Computed values

P3̄m1 CaZn₂As₂(101̄1) with a Pa3̄ CuS₂(100) overlayer by r²SCAN+rVV10 (remark: this method failed a lab check: work of separation) => interface separation energy 0.69 J/m^2
F4̄3m DyNiSb(110) with a P4₂/nmc HfO₂(100) overlayer by r²SCAN+rVV10 => interface separation energy 1.99 J/m^2, shortest interfacial contact distance 2.07 Å, dipole-induced potential shift at the interface -1.36 eV
P2₁2₁2₁ BaSiO₃(001) with a Pm3̄m YAg(110) overlayer by r²SCAN+rVV10 (remark: this method failed a lab check: work of separation) => interface separation energy 0.99 J/m^2
P6₃/mmc Hf(101̄0) with an I4/mcm Mo₅Si₃(100) overlayer by r²SCAN+rVV10 => interface separation energy 4.64 J/m^2, shortest interfacial contact distance 2.59 Å, contact potential difference V_CPD 0.41 eV